Compound; Space group; Case; Functional; Result
CrIrLu2O8; Cmmm; -; r²SCAN; net magnetic moment μ 0.25 μ_B/atom
phi-In2Ag; I4/mcm; uniaxially strained by +1.5% along [110]; HSE06; density of states N(E) averaged over approximately E_F ± 0.2 eV 0.327 states/eV per atom
Ra2LaOsO6; Fm-3m; -; PBEsol; "density of states N(E) averaged over approximately E_F ± 0.2 eV 0.261 states/eV per atom; DOS spin polarization near E_F 51.23 %; largest local spin magnetic moment μ_spin 1.869 μB"
Pt2SnSe6; C2/m; uniaxially strained by +1% along [010]; r2SCAN+D3(BJ); calculated band-gap energy 0.63 eV